Calculated properties

Compound & Case & Method & Remark & Result \\
\hline
H-saturated Si(100)-2×1 (two H per dimer, one on each Si) & reaction Si-H* + ZrI4 → Si-ZrI3* + HI (ligand exchange on a hydrogen-ended surface), A_cell = 1.18 nm² & HSE06-D3(BJ)//r2SCAN+rVV10 & its k-points omit Γ, so the gap may be too wide & calculated thin-slab band gap with surface states for the starting surface 2.12 eV; E_HOMO − E_vac of the slab before the reaction step -5.50 eV; energy of the slab's lowest unoccupied state relative to the vacuum level before reaction -3.38 eV; calculated HOMO–LUMO gap of the thin slab at the TS (including surface states) 1.80 eV; calculated thin-slab band gap including surface states after the reaction and removal of any gaseous product 1.97 eV; ε_HOMO of the product slab relative to the vacuum level after removal of any volatile product -5.76 eV \\
Si0.5Ge0.5(100)-(2×1):H (one H per dimer atom) & etch step H(g) → H (on the site's neighbour Si), with the surface's Si-Si parted (the first reaction of H• near the Ge-Si back bond of (*Ge)(*Si)(*SiH)GeH), near the site: one Si that starts bonded to Si at 2.34, Si at 2.36, Si at 2.39 and Ge at 2.40 Å, 1.22 nm² cell & HSE06-D3(BJ)//r2SCAN+rVV10 & its k-points omit Γ, so the gap may be too wide; one random arrangement of the alloy & calculated electronic band gap of the thin slab prior to the step, with surface states included 2.07 eV; E_HOMO − E_vac of the slab before reaction -5.26 eV; slab LUMO energy vs. vacuum before the reaction step -3.19 eV; calculated band gap of the thin slab with adsorbed products, including surface states 1.10 eV \\
β-Si3N4(10-10) with 4.5 NH2 and 4.5 NH per nm² & etch step (*N)SiF3 + HCl(g) → *NH + SiClF3(g) (HCl breaking the last Si-N back bond; once the site has reacted with 2 HF; the site also has a dative bond to *NH2), 1.32 nm² cell & r2SCAN+rVV10 & - & calculated electronic band gap of the thin slab prior to the step, with surface states included 4.09 eV; calculated thin-slab band gap including surface states after the reaction step and removal of any gaseous product 3.98 eV \\
α-cristobalite SiO2(101) with 4.9 single silanols per nm² & reaction O-H* + SiMe4 → O-SiMe3* + CH4 (first ligand exchange), 1.63 nm² cell & HSE06-D3(BJ)//r2SCAN+rVV10 & - & calculated thin-slab band gap with surface states for the starting surface 7.75 eV; E_HOMO − E_vac of the slab before the reaction step -9.20 eV; energy of the slab's lowest unoccupied state relative to the vacuum level before reaction -1.44 eV; calculated HOMO–LUMO gap of the thin slab at the TS (including surface states) 6.61 eV; calculated thin-slab band gap including surface states after the reaction and removal of any gaseous product 6.86 eV; ε_HOMO of the product slab relative to the vacuum level after removal of any volatile product -8.07 eV \\